Computed values

Compound & Space group & Case & Method & Remark & Result \\
\hline
CdZn$_3$S$_3$Se & Pma2, #28 & indium dopant on a cadmium site, 1 of 4 replaced & DFT (r2SCAN) & - & computed largest energy gap near the Fermi level 1.841 eV; computed energy of the lowest unoccupied state relative to the highest occupied state 0.000 eV \\
RbSn2Cl5 & I4/mcm & Ga substituting for Sn, 12.5% Ga & hybrid DFT (HSE06) & doubtful & computed largest energy gap near the Fermi level 1.854 eV \\
RbCaBrI2 & P21/m & Te substituting for Br, 1 in 6 & HISS & doubtful: the result may have an error that comes from the set-up or the analysis & maximum atom-resolved spin moment 0.624 μB \\
Co$_2$Fe & I4/mcm, #140 & (1 0 1) facet, 5.1 Å thick & PBEsol+DMFT & - & long-time d-shell moment in the paramagnet (maximum over sites) 2.665 μB; largest instantaneous d-electron local moment 2.841 μB \\
Pt$_2$AgGa$_2$ & P4/mbm, #127 & (1 0 0) facet, 3.7 Å thick & DFT (PBEsol) & - & work function φ 4.9 eV \\
TaNi$_8$ & I4/mmm, #139 & cobalt dopant on a nickel site (next to 11 Ni and 1 Ta), 1 of 24 replaced & DFT (PBEsol) & - & substitution energy E$_{sub}$ 0.2 eV \\
InAsO$_4$ & I4$_1$/amd, #141 & (1 1 0) facet, 9.7 Å thick & GAM & - & ionization potential (IP) 7.8 eV \\
BaRh$_4$Sn$_6$ & I$\bar{4}$2m, #121 & (0 0 1) facet, 14.4 Å thick & DFT (LDA) & - & computed bandgap 0.0 eV \\